orthorhombic GaIn5P4Sb2 (C222, #21), neutral vacancy on the In sublattice (V_In) (site 3 of 3), 24-atom cell, from the pure elements; GGA-PBEsol (remark: doubtful: it relaxed to a cell whose proportions differ from the given one's by over 8%); formation energy: 3.13 eV
L11 AgPd (R-3m, #166), neutral vacancy on the Ag sublattice (V_Ag), 32-atom cell, Pd-rich; SG4 (remark: doubtful: it includes the strain energy of another functional's geometry); formation energy: 1.49 eV
Zr3PdZn8 (Cm), neutral Zr vacancy (next to 3 Pd, 12 Zn and 1 Zr), 36-atom cell, from the pure elements; LDA (remark: doubtful: it includes the strain energy of another functional's geometry); formation energy: 3.46 eV
monoclinic K2S4SbY (P2/m, #10), neutral vacancy on the S sublattice (V_S) (next to 2 Sb and 1 Y), 32-atom cell, from the pure elements; r²SCAN; formation energy: 2.83 eV
CaNi2Ga2 (I4/mmm), neutral Ga vacancy, 25-atom cell, from the pure elements; HSE (remark: doubtful: it includes the strain energy of another functional's geometry); formation energy: 1.86 eV
rhombohedral BrCdSbSr (R-3m, #166), neutral H interstitial (H_i), 32-atom cell, from the pure elements; MACE-MPA-0 (machine-learned potential) (remark: doubtful: it includes the strain energy of another functional's geometry); formation energy: 0.87 eV
triclinic Al7Cu (P1, #1), neutral vacancy on the Al sublattice (V_Al) (next to 10 Al and 2 Cu), 32-atom cell, Al-rich; GGA-PBEsol; formation energy: 0.81 eV
rhombohedral GaIn3PSb3 (R3m, #160), neutral Ga self-interstitial (Ga_i), 32-atom cell, from the pure elements; MS1 (remark: doubtful: it includes the strain energy of another functional's geometry); formation energy: 1.34 eV
hexagonal Fe3GaSn2 (P6/mmm, #191), neutral Sn-on-Ga antisite (Sn_Ga), 36-atom cell, from the pure elements; r²SCAN; formation energy: 0.48 eV
trigonal Ba2Ga3Mg6 (P31m, #157), neutral vacancy on the Ga sublattice (V_Ga), 33-atom cell, from the pure elements; PET-OMAD-S (machine-learned potential); formation energy: 0.88 eV
monoclinic ordered GeS0.25Se0.75 (Pm, #6), neutral Se self-interstitial (Se_i), 32-atom cell, from the pure elements; PET-OMat-S (machine-learned potential) (remark: doubtful: it includes the strain energy of another functional's geometry); formation energy: 1.68 eV
triclinic Ga2La4Ru (P1, #1), neutral Ru-on-La antisite (Ru_La) (site 4 of 8), 28-atom cell, from the pure elements; GGA-PBEsol (remark: doubtful: a reported test of magnetic order or of stability may not show what is said of it); formation energy: 1.58 eV